DFT results

NiIn2 (space group P4/mmm) by r²SCAN+rVV10 -> density of states within about 0.2 eV of the Fermi energy 0.480 states/eV per atom, ⟨vF⟩ 7.618 10⁵ m/s
NbHfAl (space group Imma) by HSE06 -> density of states within about 0.2 eV of the Fermi energy 0.742 states/eV per atom
Ta2WMo (space group F-43m) by LDA -> density of states within about 0.2 eV of the Fermi energy 0.653 states/eV per atom, ⟨vF⟩ 7.292 10⁵ m/s
TiSnS3Se (space group Pm), P = 2 GPa by OFR2 -> density of states within about 0.2 eV of the Fermi energy 0.231 states/eV per atom
NiSe2 (space group P-3m1), +1.2% biaxial strain in the (0001) plane by HSE06+D3(BJ) -> density of states within about 0.2 eV of the Fermi energy 0.347 states/eV per atom, ⟨vF⟩ 5.666 10⁵ m/s, strain energy 3.132 meV atom⁻¹, avg. in-plane stress (+ = tension) 2.525 GPa
TaPt2SSe5 (space group P3m1) by rVV10 -> density of states within about 0.2 eV of the Fermi energy 0.304 states/eV per atom, Hill shear modulus 25.74 GPa, E_VRH 65.00 GPa, C11 136.7 GPa, C12 42.86 GPa, C13 25.68 GPa
Zr2Cr3Ir (space group R-3m), at the lattice parameters of Zr2V3Ir by r2SCAN -> density of states within about 0.2 eV of the Fermi energy 1.186 states/eV per atom
TaZrCrMo3 (space group R3m) by PBEsol -> density of states within about 0.2 eV of the Fermi energy 0.683 states/eV per atom, Hill shear modulus 64.92 GPa, E_VRH 177.7 GPa, C11 328.6 GPa, C12 185.8 GPa, C13 174.7 GPa